r2SCAN on HSE06 geometries gives In on Hf's site next to Ti on Hf's site in monoclinic HfO2 [P21/c] (charge 0, spin 1/2, about C1 symmetry, nucleus: Ti with 7 O at 1.89 to 2.27 Å, part of the defect, 2.05 Å from the atom with the most spin) (remark: not checked against measurements; a lower, rearranged state exists) a nuclear quadrupole coupling constant C$_Q$ of ⁴⁷Ti of 12.0 MHz.

DD-PBE0 on HSE06 geometries predicts that a Mo dopant on a Ti site in rutile (TiO$_2$) (charge -1, spin 3/2, about D2h symmetry, nucleus: Ti with 6 O at 1.92 to 2.00 Å, 3.56 Å from the atom with the most spin, mean of 4 alike) (remark: not checked against measurements) has a nuclear quadrupole coupling constant C$_Q$ of ⁴⁷Ti of -11.2 MHz.